Computed values

* baddeleyite (zirconia), C-on-O substitution next to a Mg-on-Zr substitution, charge +1, spin 1/2, on the O site with 3 Zr at a mean 2.09 Å, about C1 symmetry, nucleus: Zr with 6 O at 2.02 to 2.33 Å and 1 C at 2.36 Å, 2.36 Å from the atom with the most spin: PBEsol on HSE06 geometries (remark: this charge is never the stable one; the isotropic part lacks core polarization) Zr-91 spin-dipolar hyperfine constant A_dip (A∥ = A_iso + 2A_dip) -6.78 MHz
* HfZrO4 [Pc], Al on Zr's site next to La on Hf's site, polar orthorhombic phase, Hf and Zr in alternate (001) planes, charge -1, spin 1/2, about C1 symmetry, nucleus: Zr with 7 O at 2.02 to 2.36 Å, 3.66 Å from the atom with the most spin: r2SCAN on HSE06 geometries (remark: this charge is never the stable one; the isotropic part lacks core polarization; in a test radical the isotropic part was over 25% off the all-electron value) Zr-91 spin-dipolar hyperfine constant A_dip (A∥ = A_iso + 2A_dip) -1.48 MHz